crystal	space group	theory	result
AuEr2Pt	Pmc21	r2SCAN	crystallographic density D_x 13.70 g/cm³; energy relative to the most stable decomposition products 6 meV atom⁻¹; DOS at E_F 0.49 per eV per atom
BiP5	P21	r2SCAN	crystallographic density D_x 4.48 g/cm³; E_coh per atom 3.17 eV atom⁻¹
C2HfTa3	P3m1	r2SCAN	crystallographic density D_x 14.41 g/cm³; energy relative to the most stable decomposition products 43 meV atom⁻¹; E_coh per atom 8.24 eV atom⁻¹; DOS at E_F 0.63 per eV per atom
Ca6HfO8	Fm-3m	r2SCAN	crystallographic density D_x 4.20 g/cm³; energy relative to the most stable decomposition products 12 meV atom⁻¹; E_coh per atom 6.12 eV atom⁻¹
Ge3Mg2O8	C2/m	r2SCAN	crystallographic density D_x 4.87 g/cm³; energy relative to the most stable decomposition products 32 meV atom⁻¹; E_coh per atom 5.07 eV atom⁻¹
Cu3Mn3Te8	R-3m	r2SCAN	crystallographic density D_x 6.47 g/cm³; energy relative to the most stable decomposition products 35 meV atom⁻¹; E_coh per atom 3.09 eV atom⁻¹; DOS at E_F 0.57 per eV per atom
Pb(HCO2)2	P212121	r2SCAN+rVV10	crystallographic density D_x 4.81 g/cm³; energy relative to the most stable decomposition products 133 meV atom⁻¹; E_coh per atom 4.92 eV atom⁻¹
Nb6PdPt	Pm-3	r2SCAN	crystallographic density D_x 10.29 g/cm³; energy relative to the most stable decomposition products 23 meV atom⁻¹; E_coh per atom 6.34 eV atom⁻¹; DOS at E_F 1.08 per eV per atom